Compound  Space group  System  Method  Remark  Result  experiment
Cd2AsCl  P3m1, no. 156  -  PBE+D3(BJ)  without LO-TO splitting  highest zone-center phonon frequency 208 cm-1  -
MgCd2O3  P3m1, no. 156  -  DFT (PBE)  -  mean electron effective mass 0.11 m_e  -
Ge2N2O  Cmc21, no. 36  (100) plane strained biaxially by -2.4%  MACE-MPA-0 (machine-learned potential)  -  energy relative to the unstrained cell 9.901 meV/atom; mean in-plane stress, positive in tension -4.809 GPa  -
cubic diamond (carbon)  -  (001) plane strained biaxially by +3.6%  PET-MAD-S 1.6 (machine-learned potential)  -  energy relative to the unstrained cell 46.25 meV/atom; mean in-plane stress, positive in tension 35.00 GPa  -
Na2SiO3  Cmc21  -1% biaxial strain in the (010) plane  DFT (PBEsol)  without LO-TO splitting  highest zone-center phonon frequency 1000 cm-1  -
molybdenum phosphide  P63/mmc, no. 194  -  DFT (PBEsol)  -  formation energy -0.71 eV/atom  -
TiNbO4  P21, no. 4  -  DFT (r2SCAN)  -  density of states within about 0.4 eV of the Fermi level 0.354 states/eV per atom; spin polarisation near the Fermi level 77.77 %; largest spin moment on one atom 0.494 μB  -
ZrV2N3  I4/mmm, no. 139  -  SevenNet-0 (machine-learned potential)  -  elastic constant C11 348.5 GPa; elastic constant C12 283.0 GPa; elastic constant C13 193.8 GPa; elastic constant C33 450.5 GPa; elastic constant C44 -26.99 GPa  -
rutile stannic oxide  -  ε_[001] = -1.5%, uniaxial  DFT (PBE)  without LO-TO splitting  highest zone-center phonon frequency 725 cm-1  unstrained SnO2 (rutile, P42/mnm): highest zone-centre phonon = 776 cm⁻¹ (B2g Raman)
In3Ga2Sb5  Cm, no. 8  ε_[100] = -2.4%, uniaxial  DFT (PBEsol)  -  volume 31.7 Å³/atom  -
NaScNb2O6  P4/mmm  -  LAK  -  density of states within about 0.2 eV of the Fermi level 0.552 states/eV per atom  -
MoCrSb4  P2  -3% biaxial strain in the (010) plane  PET-OMat-S (machine-learned potential)  -  energy relative to the unstrained cell 22.87 meV/atom; mean in-plane stress, positive in tension -5.228 GPa  -
cubic spinel cadmium indate  -  -3% biaxial strain parallel to (110), zero out-of-plane strain  RPBE  -  theoretical band gap 1.05 eV  -
Cu2GaBiSe4  I-4, no. 82  -  PET-OMat-S (machine-learned potential)  -  lowest optical phonon at the zone centre (negative if imaginary) 43.64 cm⁻¹  -
lead nickel tungstate  Fm-3m, no. 225  ε_[001] = +1%, uniaxial  DFT (r2SCAN)  -  volume 12.6 Å³/atom  -
NiO8I2  -  sheet  DFT (PBE)  -  net magnetic moment 0.18 μB/atom  -